Si3GeSn2 (space group Cm, monoclinic) by GFN1-xTB (tight binding) => θD from elastic constants 284.2 K
FeSeS (space group P2/m, monoclinic), 1:1 superlattice by PBE+U (remark: doubtful) => me* 0.69 m_e